First-principles data

- GaN, S–vacancy complex (SN–VGa), net spin 1 μB at charge -1 and 0 μB at charge -2: HISS configuration-coordinate difference ΔQ between the q = -1 and q = -2 equilibrium geometries 1.68 amu^½ Å, maximum atomic displacement between charge states -1 and -2 0.11 Å
- the transition state of the gas-phase ligand exchange Co(acac)2 + SiCl4 → Co(acac)Cl + SiCl3OC(CH3)(CHC(CH3)(O)), quartet path, step 1 of 2; acac: acetylacetonate: ωB97X-D3(BJ) unsigned imaginary frequency νi 99 cm⁻¹, Hirshfeld charge of the first reactant fragment -0.03 e, Nα − Nβ on the first reactant fragment 2.96
- edge-site SiH-H Si-H oxidation on a ten-atom H-terminated silicon cage (Si(100) cluster model) by H₂O₂ with NH₃, aqueous, 3 further explicit waters, etchant at 1 mol/L, its parts already together, multistep oxidation: ωB97M-V/SMD//B3LYP-D4 (remark: this method missed its lab check; probably too high, as this functional overestimates saddles with a long O-O bond) overall free-energy barrier ΔG‡ (25 °C, largest climb from the reactants or any earlier minimum) 108.8 kJ/mol, log10 k (Eyring, per bond, k in s⁻¹, 25 °C, 1 M preassociated etchant) -6.3
- slab model of the orthorhombic Pca21 HfO₂ (010) surface (free-standing, 6 cation layers), polar axis c, 2×1 cell, bare, doped with 2 N for O and 1 O vacancy per 53 Å² cell, dopants in the outermost cation layer at the face with the higher vacuum level before doping: r2SCAN+rVV10 (remark: not checked against measurements) dopant-induced mean bond-vector change of cation layer 1 (layers counted from the face with the higher vacuum level prior to doping) 0.41 Å, dopant-induced mean bond-vector change of cation layer 2 (layers counted from the face with the higher vacuum level prior to doping) 0.50 Å, dopant-induced mean bond-vector change of cation layer 3 (layers counted from the face with the higher vacuum level prior to doping) 0.16 Å, dopant-induced mean bond-vector change of cation layer 4 (layers counted from the face with the higher vacuum level prior to doping) 0.04 Å, dopant-induced mean bond-vector change of cation layer 5 (layers counted from the face with the higher vacuum level prior to doping) 0.02 Å, dopant-induced mean bond-vector change of cation layer 6 (layers counted from the face with the higher vacuum level prior to doping) 0.01 Å
- clean AlN(10-10), reaction B(C2H5)3(g) → B(C2H5)2* + C2H5* (dissociative adsorption; B(C2H5)2 goes to the N atom and C2H5 to the Al atom) at two bonded surface atoms (bare Al and bare N), 1.23 nm² cell: r2SCAN+rVV10 (remark: charges from the smooth valence density) Bader charge QB (reacting Al, TS) 2.40 e, Bader charge QB (reacting N, TS) -2.37 e, Bader charge QB (reacting B, TS) 1.94 e, Bader charge QB (reacting C, TS) -0.71 e
- RuCp2 adsorbed on bare β-Si3N4(10-10), coverage 0.76 per nm², intact: r2SCAN+rVV10 total Bader charge summed over the adsorbate atoms, net of nuclear charge 0.54 e, VL shift upon adsorption -2.35 eV
- amorphous InGaZnO₄ quenched at 3 K/ps, In atom (bonded to 6 O; 3.75 Å from the defect) at an O vacancy with one H 2.2 Å away (charge -1; as H on metal; the missing O was bonded to 2 Ga and 1 Zn; the metals nearest to the vacant site are Ga at 1.6 Å, Ga at 1.6 Å, Zn at 2.1 Å, Ga at 3.2 Å and Zn at 3.4 Å): DFT-r2SCAN (remark: such values missed their lab check, which had only other elements; a learned potential made the glass; metals trap two of the electrons, and in HSE06 such forms are almost never as stable as charge +1) ¹¹⁵In nuclear quadrupole coupling constant (C_Q) 224 MHz, electric-field-gradient (EFG) asymmetry η 0.34
- 8-formula-unit SrZrO₃ perovskite supercell with 4 Hf substituted for Zr, one quasi-random cell, stress-free: r2SCAN+rVV10 (remark: not checked against measurements) relative energy ΔE referenced to 0.5 perovskite SrZrO₃ and 0.5 perovskite SrHfO₃ 1.9 meV per formula unit
- H-terminated Si₀.₅Ge₀.₅(100)-(2×1) with one H per dimer atom, etch step (*Ge)(*Si)Ge(OH)2 + H2O(g) → (*Ge)Ge(OH)3 + *SiH (H2O breaking the Ge-Si back bond; once the site has reacted with 1 H2O), at the Ge that starts bonded to O at 1.79, O at 1.80, Si at 2.40 and Ge at 2.44 Å, whose 2.40 Å bond breaks, 1.22 nm² cell: HSE06-D3(BJ)//r2SCAN+rVV10 with a ωB97M-V cluster correction (remark: not checked against measurements; one random arrangement of the alloy) adsorption energy ΔE_ads of the unreacted species (more negative = more strongly bound) -0.45 eV, energy of reaction (infinitely separated reactants to product) -0.03 eV
- Ta/o-Hf₀.₅Zr₀.₅O₂/Ta stack in short circuit ((001)-oriented Pca2_1 film, (110)-oriented metal), 8 cation planes thick, ordered alloy, bcc Ta strained to fit the film, abrupt single-domain model, polarization counted from cubic fluorite: PBEsol with a finer k-mesh on r2SCAN+rVV10 geometries (remark: the same calculation in r2SCAN+rVV10 missed its lab check; includes any change in the interface's bonding) change in electron Schottky barrier height on polarization reversal (P away from minus toward the electrode) -0.53 eV
- InP, Mg–N complex (MgIn–NP), charge -1, C3v symmetry, atom: the defect's N, with 1 Mg and 3 In as neighbours: DFT-r2SCAN maximum eigenvalue of the atom's 3×3 on-site Hessian block (all other atoms frozen) 10.0 eV/Å², second-largest eigenvalue of the single-atom Hessian (all other atoms frozen) 10.0 eV/Å², smallest eigenvalue of the on-site force-constant matrix with all other atoms held fixed 9.36 eV/Å²
- the reaction Ru(CH2CHCHCH2)(PhEt)* → Ru(CH2CHCHCH2)* + PhEt* on Ru(10-11), PhEt: ethylbenzene: rev-vdW-DF2 (remark: this method missed its lab check; an adsorbate's ring lies on the surface, and has nearly left its metal) intrinsic activation energy of the surface step, from the adsorbed reactant 0.12 eV
- SiO₂/Si(111) (model 2), O atom (bonded to 2 Si at 1.61 to 1.63 Å with an angle of 142°; 3.0 Å from the defect's centre; 1.3 Å into the amorphous SiO2 from the interface) at a Si dangling bond (backed by three O) (charge 0; spin moment 1 μB; 1.2 Å into the amorphous SiO2 from the interface) in a stack: PBEsol ΔSCF on HSE06 geometries (remark: atoms' shifts narrowly missed their lab check; one small model of the interface) O 1s initial-state shift with respect to the average binding energy in the interior of the amorphous SiO₂ without the defect -0.06 eV, final-state contribution to the O 1s core-level shift relative to the mean line inside defect-free amorphous SiO₂ -0.68 eV
- S adsorbed on clean Ge(100)-p(2×2) with tilted dimers, 0.8 atoms/nm², removal of one surface atom as GeS(g), 1.28 nm² cell: rev-vdW-DF2//r2SCAN+rVV10 (remark: not checked against measurements; an upper bound) E_removal (easiest site found, any ligands from the surface) 2.52 eV
- gaseous W(vinyl)Cl5, name: pentachloro(vinyl)tungsten: G0W0@ωB97X-D3(BJ)//ωB97X-D3(BJ) (remark: not checked against measurements) EB of occupied level 7 (numbered from the HOMO, degenerate levels grouped) 12.4 eV, EB of occupied level 8 (numbered from the HOMO, degenerate levels grouped) 13.0 eV, EB of occupied level 9 (numbered from the HOMO, degenerate levels grouped) 13.3 eV, EB of occupied level 10 (numbered from the HOMO, degenerate levels grouped) 13.8 eV, EB of occupied level 11 (numbered from the HOMO, degenerate levels grouped) 14.0 eV, EB of occupied level 12 (numbered from the HOMO, degenerate levels grouped) 14.2 eV
- gas-phase formation of SiHCl₃ and CH₄ from SiHCl₂CH₃ and HCl by protonolysis: r2SCAN-D4//ωB97X-D3(BJ) (remark: the same calculation in ωB97M-V missed its lab check on activation energies) singlet TS enthalpy relative to isolated reactants (T = 298 K) 163.2 kJ/mol